{"formula": "single molybdenum atom adsorbed on the Si-terminated (112) facet of C11b-structured MoSi2", "case": "topmost atoms moved to the most favorable positions found, as-cut periodicity retained", "xc": "r²SCAN + transition-state theory with r²SCAN vibrations", "remark": "this method missed its lab check on pure metals' adatoms; a lower path may exist; may depend on the cell's size; uses lower magnetic states in which it wasn't relaxed; this form of the face wouldn't be stable in equilibrium", "log10 of the defect's own diffusion coefficient in cm²/s at 300 °C (along [11-1])": -14.7}
{"formula": "LuSi", "sg": "No. 63", "case": "Lu_i", "xc": "PBEsol + transition-state theory with r²SCAN vibrations", "remark": "the same calculation in r2SCAN missed its lab check on diffusion in compounds; its lowest form is Lu on Si's site plus Si interstitial", "log10 of the defect's own diffusion coefficient in cm²/s at 300 °C (along c)": -14.0}
{"formula": "vacancy on the Nb sublattice at the Nb/Si-terminated (11-20) facet of NbSi2 (C40)", "case": "non-reconstructed surface, lowest-γ termination", "xc": "PBEsol + transition-state theory with r²SCAN vibrations", "remark": "the same calculation in r2SCAN missed its lab check on pure metals' adatoms; a lower path may exist; may not be converged with the cell's size; this ideal face wouldn't be stable in equilibrium", "log10 of the defect's own diffusion coefficient in cm²/s at 300 °C (along [001])": -34.3, "log10 of the surface mass-transport diffusivity δD in cm³/s at 100 °C (along [001], stoichiometric crystal)": -64.1, "log10 of the surface mass-transport diffusivity δD in cm³/s at 300 °C (along [001], stoichiometric crystal)": -44.7, "log10 of the surface mass-transport diffusivity δD in cm³/s at 400 °C (along [001], stoichiometric crystal)": -39.3}
{"formula": "Si adatom on Pd2Si(11-20) (Fe2P-type, Pd-terminated)", "case": "non-reconstructed surface, lowest-γ termination", "xc": "PBEsol + transition-state theory with r²SCAN vibrations", "remark": "the same calculation in r2SCAN missed its lab check on pure metals' adatoms; the vibrations may not be converged with the k-points; a lower path may exist; no saddle was resolved above the path's highest minimum; the saddle point is unconfirmed; this ideal face wouldn't be stable in equilibrium; the crystal distorts easily, so it may depend on the cell; may be far off, as the crystal is nearly unstable; an unusually large prefactor, for which the harmonic approximation is untested", "log10 of the defect's own diffusion coefficient in cm²/s at 300 °C (along [001])": -7.1, "log10 of the surface mass-transport diffusivity δD in cm³/s at 100 °C (along [001], stoichiometric crystal)": -32.2, "log10 of the surface mass-transport diffusivity δD in cm³/s at 300 °C (along [001], stoichiometric crystal)": -25.3, "log10 of the surface mass-transport diffusivity δD in cm³/s at 400 °C (along [001], stoichiometric crystal)": -23.5}
{"formula": "WSi2", "sg": "I4/mmm", "case": "Si on W's site paired with one W vacancy", "xc": "RPBE + transition-state theory with r²SCAN vibrations", "remark": "the same calculation in r2SCAN missed its lab check on diffusion in compounds; a lower path may exist", "log10 of the defect's own diffusion coefficient in cm²/s at 300 °C (along c)": -55.0}